Computed values

* non-crystalline HfO₂ with 6.7 surface OH groups per square nanometer, (cyclopentadienyl)tris(dimethylamido)zirconium adsorbed on a full inhibitor layer of aniline (bound by aniline + OH* → C6H6N* + H2O; 4.2 per nm²), 1.19 nm² cell: transition-state theory on r2SCAN+rVV10 (remark: not checked against measurements; one patch of a glass that a learned potential made; with estimated vibrations) Arrhenius activation energy for molecular desorption (250 °C) 0.63 eV, log10(ν_des / s⁻¹) for desorption of the intact molecule at 250 °C 19.0, base-10 logarithm of the rate constant for desorption of the intact molecule in s⁻¹ at 150 °C 11.5, base-10 logarithm of the rate constant for desorption of the intact molecule in s⁻¹ at 250 °C 12.9
* bare Cu(111), reaction HfCp(NMe2)3 → Hf(C5H5)(NMe2)2* + NMe2* (HfCp(NMe2)3 = (cyclopentadienyl)tris(dimethylamido)hafnium) at a full inhibitor layer of (dimethylamino)dimethyl(octyl)silane (bound by SiMe2(nOct)(NMe2) → SiC12H28N* + ½ H2; 1.3 per nm²), 1.48 nm² cell, gas at 10 Pa: transition-state theory on r2SCAN+rVV10 (remark: not checked against measurements; an unconfirmed saddle; with estimated vibrations) log10 of the first-order pre-exponential factor for reaction of the adsorbed species in s⁻¹ at 250 °C 9.8, log10 of the first-order rate constant for reaction of the adsorbed species, in s⁻¹, at 250 °C -14.1
* TiN (100), bare, Mo(CO)6 adsorbed on a full inhibitor layer of pivalic acid (bound by tBuCOOH → C5H9O2* + ½ H2; 3.9 per nm²), less one molecule per cell,, 1.78 nm² cell: r2SCAN+rVV10 (remark: not checked against measurements; its electronic state is in doubt) adsorption energy for molecular (undissociated) adsorption, negative if favorable -0.42 eV
* clean W(110), reaction MoCp2H2 → C10H11Mo* + H* (by C-H scission; MoCp2H2 = bis(cyclopentadienyl)dihydridomolybdenum) at a full inhibitor layer of aniline (bound by aniline → C6H6N* + ½ H2; 2.7 per nm²), 1.48 nm² cell, gas at 10 Pa: transition-state theory on r2SCAN+rVV10 (remark: not checked against measurements; an unconfirmed saddle; the inhibitors move aside, over an unknown barrier; with estimated vibrations) log10 of the first-order pre-exponential factor for reaction of the adsorbed species in s⁻¹ at 250 °C 12.2, log10 of the first-order rate constant for reaction of the adsorbed species, in s⁻¹, at 250 °C 1.5